isolated neutral H–Ta diatomic system, lowest electronic state found, classical scattering by the repulsive part of the potential, by centre-of-mass energy | scalar-relativistic MP2 (remark: not checked against measurements) | momentum transfer cross-section σmt at a collision energy of 100 eV 1.17 Å² | momentum transfer cross-section σmt at a collision energy of 300 eV 0.573 Å² | momentum transfer cross-section σmt at a collision energy of 1000 eV 0.223 Å² | momentum transfer cross-section σmt at a collision energy of 3000 eV 0.0826 Å²
B2 LuHg | r2SCAN + Boltzmann transport with electron-phonon scattering (remark: this method missed its lab check on Hall coefficients for a constant mean free path) | ordinary RH (295 K, B → 0) 0.488 ×10⁻¹⁰ m³/C | lattice-scattering-limited Hall mobility at 295 K 2.4 cm²/(V s)
amorphous In-Ga-Zn-O (In:Ga:Zn = 1:3:2), O atom (bonded to 3 Ga at 1.85 to 1.94 Å), defect-free, quenched sample 1 | LAK on r2SCAN geometries (remark: such values missed their lab check; a learned potential made the glass) | oxygen-17 quadrupolar coupling C_Q 4.90 MHz
Al (Fm-3m), Bi on Al's site at the 1/2⟨110⟩ 60° dislocation, Burgers vector 1/2⟨110⟩, line along ⟨110⟩, glide plane (111), one defect per 8.5 Å of line | RPBE on PBEsol geometries (remark: the same calculation in r2SCAN missed its lab check) | defect–dislocation interaction energy, with attraction counted as positive 0.76 eV
Si–O bond cleavage in Si(OH)F2-OSiH3 (a cluster model of SiO2) by H3PO4 together with H3O⁺ in aqueous solution, 3 further explicit waters, etchant at 1 mol/L, its parts already together, associative path | ωB97M-V/SMD//B3LYP-D4 (remark: this method missed its lab check) | ΔG‡(25 °C, largest rise from reactants or any earlier minimum) 55.9 kJ/mol | base-10 logarithm of the per-bond Eyring rate in s⁻¹ at 25 °C and a pre-associated etchant concentration of 1 mol L⁻¹ 3.0
3C-SiC, point defect Ni_Si, net spin 2 μB at charge 0 and 3 μB at charge -1 | hybrid DFT (HSE06) (remark: from an extrapolated curve; such barriers missed their lab check, and real ones can be far lower) | classical barrier to hole trapping by the defect in charge state -1, from configuration-coordinate curves 0.47 eV
F_i in amorphous Ga2O3, charge -1, as a fluoride ion, with F bonded to Ga at 1.83 Å, Ga at 2.23 Å | DFT (r2SCAN) (remark: a learned potential made the glass) | ω_max of the defect (harmonic, host fixed) 509 1/cm | net atomic charge of that F from Bader analysis -0.78 e
formation of SiH2F(OH) and SiH(SiH3)3 from HF and Si(SiH3)3(SiH2OH) in aqueous solution, undissociated molecules at 1 mol/L in pure water, no explicit solvent | r2SCAN-D4/SMD//B3LYP-D4 (remark: checked against only a few measurements; the continuum hydrates HF too weakly) | ΔrG(25 °C) -133.1 kJ/mol
silicon dangling bond back-bonded to three carbon atoms near the interface of SiO2 on the polar basal faces of 4H-SiC (model #3), 0.6 Å into the 4H-SiC from interface 1, the Si face, (0001), of 4H-SiC against SiO2, total charge 0, reaction: Si• + H2 → Si-H + H | HISS (remark: one path at one site in one model; the released atom ends up bonded, not free; the reactants have a lower arrangement; the same calculation in HSE06 missed its lab check) | energy change from the isolated neutral dangling bond and gaseous H2 to the initial state 0.21 eV
(001)Ge/GeO2 structure (model no. 2), O atom (bonded to 2 Ge at 1.74 to 1.75 Å with an angle of 142°; 5.0 Å into the amorphous GeO2 from the interface) in a stack | HSE06 ΔSCF (remark: atoms' shifts narrowly missed their lab check; one small model of the interface) | O 1s core-level shift with respect to the mean binding energy in the a-GeO2 interior -0.11 eV
Ge, point defect Rh_Ge, net spin 0 μB at charge +1 and 1 μB at charge 0 | r2SCAN + one-dimensional multiphonon theory with HSE06 coupling (remark: from an extrapolated curve; other routes probably dominate; such values missed their lab check badly, and real capture can be far faster) | direct multiphonon-emission cross section for conduction-band electron capture at 300 K, q = +1 5.4e-24 cm²
amorphous In-Ga-Zn oxide (In:Ga:Zn = 2:1:1), Ga atom (bonded to 4 O; 3.66 Å from the defect) at interstitial H (charge +1; as a hydroxyl; nearest metals In at 2.4 Å, In at 2.5 Å, Ga at 2.6 Å, In at 2.8 Å and In at 3.0 Å) | LAK on r2SCAN geometries (remark: such values missed their lab check; a learned potential made the glass) | gallium-71 quadrupolar coupling C_Q 21.6 MHz
single Pt-for-Al substitution 2.1 Å under the mixed Al–Co termination of CoAl(110) | RPBE on rescaled rev-vdW-DF2 geometries (remark: the same calculation in rev-vdW-DF2 missed its lab check on pure metals; reference state: run without spin, though it may be magnetic) | E_segr from a like site at 4.1 Å depth to this site (negative if exothermic) -0.18 eV
Sr-doped monoclinic HfO2 (P21/c) with Sr on 3.12% of cation sites and charge-compensating vacancies on 1.56% of O sites, clamped to the polar phase's (111) plane at -1% biaxial strain, in its own lowest orientation, one quasi-random Hf31SrO63 cell | r2SCAN+rVV10 (remark: not checked against measurements; the monoclinic phase is strongly distorted) | energy relative to the polar orthorhombic Pca2_1 film 40.3 meV per formula unit
α-cristobalite SiO2(101) with 4.9 Si-H per nm², etch step (*O)3SiH + HCl(g) → (*O)2SiHCl + *OH (HCl breaking the Si-O back bond), 1.63 nm² cell | r2SCAN+rVV10 | length of the new silicon–chlorine bond in the reaction product 2.06 angstrom | length of the new oxygen–hydrogen bond in the reaction product 0.96 angstrom
gaseous Mo(N(CH3)2)3(SiH3) | ωB97M-V//ωB97X-D3(BJ) (remark: a ground state's spin is unsure) | spin multiplicity M of the ground electronic state 3